r2SCAN+rVV10 run on initially bare α-MoO3(010), after replacing 7.0 O per nm² by S, 1.29 nm² cell (remark: from a provisional projection; the slab may be too thin) finished: mean S-Mo ICOHP (added S bonded to 1 Mo) = -7.71 eV, mean S-Mo bond order ICOBI (added S bonded to 1 Mo) = 1.96